DFT results

When CsSc₄Se₆ (Pmm2) is calculated with r2SCAN, the density is 4.17 g/cm³, the energy above competing phases is 11 meV/atom, the cohesive energy is 4.83 eV/atom and the states at Fermi level is 0.33 per eV per atom.

When Yb3Ga2As2S2 (R-3m) is calculated with r2SCAN, the calculated band gap is 0.00 eV.

We ran r2SCAN on KY₂Th₆Al₁₄Te₂ (R3̄m) and found that its work function of the lowest termination of the easiest face is 1.03 eV.

We ran r2SCAN on AgAu2V3O12 (C2/c) and found that its shear modulus is 17 GPa and its Young's modulus is 41 GPa.

We ran r2SCAN on CaTi₂O₄(130) surface (Cmcm) and found that its adsorption energy of whole N2 in r2SCAN is -0.93 eV.

We ran the study of a defect in HSE06 (on r2SCAN+rVV10's structures) on a v_O center in PbTiO₃ (R3̄) and found that its defect's donor level by HSE06, below the conduction-band bottom is 0.70 eV and its distance of the anion vacancy's deepest level from a band edge, by HSE06 is 1.09 eV.

When Rb₃₂ThTi₇O₃₂ (P1) is calculated with r2SCANh, the calculated band gap is 3.62 eV.

When Li₂CaRuSi (P4/nmm) is calculated with r2SCAN, the shear modulus is 16 GPa and the Young's modulus is 42 GPa.

We ran r2SCAN+rVV10 on LiAl5Sb5I (R3m) and found that its density is 4.20 g/cm³, its energy above competing phases is 63 meV/atom and its cohesive energy is 3.34 eV/atom.

When the (021) surface of Sr3Be2ZnSi3 (Cmcm) is calculated with r2SCAN, the surface energy is 1.06 J/m².

When MgMoN₂ (P6̄m2) (temperature: 300) is calculated with r2SCAN, the lattice thermal conductivity along c at 300 K by the Boltzmann equation in r2SCAN is 23.29 W/(m K).

We ran r2SCAN on NaLa₂CoO₆ (P2₁/c) and found that its calculated band gap is 0.49 eV.

We ran HSE06 on Na₂HgTe (Fm3̄m) and found that its calculated band gap is 1.12 eV.

We ran r2SCAN on the (010) surface of TaW2Co2NiB3 (P21/c) (no spin) and found that its surface energy is 3.62 J/m².

When NbSi(111) surface (Cmcm) is calculated with the study of adsorption in BEEF-vdW (on RPBE's structures), the spread of the adsorption energy of H over BEEF-vdW's ensemble is 0.07 eV.

When GaSiSe(0001) surface (R3̄m) is calculated with r2SCAN+rVV10, the ionization potential is 5.73 eV.

When beta-cristobalite-type GeO₂(101) surface (I4̄2d) is calculated with r2SCAN (remark: may be polar), the surface energy is 2.05 J/m².

We ran r2SCAN on Tl₄TiS₄ (P2₁/c) and found that its electronic permittivity by r2SCAN is 7.26.

We ran r2SCAN+D4 on AgBiI₄ (P2/c) and found that its bulk modulus is 14 GPa.

We ran r2SCAN+rVV10 on Mg7Hg7ZnTcSe8S8 (Pm) and found that its largest atomic moment is 0.55 μB, its magnetisation is 0.00 T, its size of the spin polarisation at Fermi level is 0.00 % and its lead of parallel spins over the best other order is -13.5 meV per magnetic atom.

When sulvanite Cu3NbS4 (P-43m) is calculated with HSE06, the calculated band gap is 2.61 eV.

When W₃MoC₄ (P6̄m2) is calculated with PBEsol, the volume is 10.3 Å³ per atom.

When orthorhombic CoSe₂ (Pnnm) is calculated with r2SCAN+rVV10, the largest atomic moment is 1.11 μB, the magnetisation is 0.23 T, the size of the spin polarisation at Fermi level is 100 % and the lead of parallel spins over the best other order is 70 meV per magnetic atom.

We ran HSE06 on SrAl₂Ge₂O₈ (P3̄) and found that its calculated band gap is 5.73 eV.